First-principles data

| compound | symmetry | theory | bulk modulus [GPa] |
|---|---|---|---|
| InGa2P2As | I-4m2 | PET-MAD-S 1.6 (machine-learned potential) | 67 |
| Heusler Rh2CuSn | Fm-3m | PET-OMAD-S (machine-learned potential) | 187 |